Calculated properties

- Rb2CaF2I2 (space group I4/mmm): PBEsol+D3 conduction-band effective mass 0.34 m₀
- tetragonal CaSn₂Zn₃O₆ (space group #99): rev-vdW-DF2 mean atomic volume 16.2 A^3/atom
- C5H6N2O4 (space group P-1), +3% biaxial strain in the (010) plane: HSE06+D3 cell parameter a 3.760 Å, cell parameter along the b axis 9.688 Å, lattice parameter c 10.49 Å, density 1.569 g cm⁻³, mean nearest-neighbour distance 1.105 Å, shortest O nearest-neighbour distance 0.989 Å
- tetragonal MnFeCoNi (space group #119), P = 6 GPa: PBEsol DOS within ~0.2 eV of EF 1.140 states/eV per atom, mean carrier speed at the Fermi energy 2.556 10⁵ m/s, electron spin polarization in an energy window around EF 36.42 %, largest local magnetic moment (spin contribution) 1.814 μB, MAE (positive for easy axis) 0.024 meV per atom, Ku 0.378 MJ/m³
- trigonal Pd₃SeS₃Te₂ (space group #156): HSE06+D3(BJ) calculated E_gap 0.00 eV
- monoclinic strontium yttrium tantalate (space group #14), P = 4 GPa: r2SCAN cell parameter a 5.769 Å, cell parameter along the b axis 5.839 Å, lattice parameter c 10.00 Å, density 6.516 g cm⁻³, mean nearest-neighbour distance 2.113 Å, shortest Sr nearest-neighbour distance 2.488 Å
- Zr3N (space group P6322): PBEsol Voigt–Reuss–Hill shear modulus 63.22 GPa, aggregate Young's modulus Y (VRH) 165.3 GPa, elastic tensor component C11 224.4 GPa, elastic tensor component C12 112.0 GPa, elastic tensor component C13 91.13 GPa, elastic tensor component C33 247.6 GPa
- tetragonal Pd₆BiTe₂ (space group #107): PBEsol (remark: without LO-TO splitting) top zone-centre optical mode 213 cm⁻¹